Formula  Case  Functional  Remark  Mean cation Bader charge in cation layer 7 (counted from the polarization's positive face) [e]  Mean cation Bader charge in cation layer 8 (counted from the polarization's positive face) [e]
vacuum-separated HfO2 (101) slab containing 8 cation planes and constructed from the non-centrosymmetric orthorhombic structure (space group Pca2_1)  polar axis along c, under -1.5% biaxial strain, clean surfaces  r2SCAN+rVV10  not checked against measurements; it may have no barrier to the lower form; only metastable  2.64  2.59